DFT results

formula  system  functional  remark  r_min(Pd-Pd) within the cluster [angstrom]  shortest distance to a surface O atom [angstrom]  Bader charge transfer from the cluster to the support (positive when the cluster loses electrons) [e]  cluster net spin magnetic moment from Hirshfeld analysis [Bohr magnetons]  cluster/support interaction energy with the isolated cluster kept at its adsorbed geometry (positive for attraction) [eV]
a 3-atom Pd cluster on bare RuO2(110)  lowest heaped or upright form  PBEsol  the slab's magnetism may be an artefact  2.49  2.12  0.51  0.0  3.75
Pd_4/m-HfO₂(1̄11) with 2.3 terminal OH/nm² and 2.3 bridging OH/nm²  most stable 3D or vertical isomer  r2SCAN+rVV10  may include a change of the surface itself  2.53  2.13  -0.04  1.8  3.85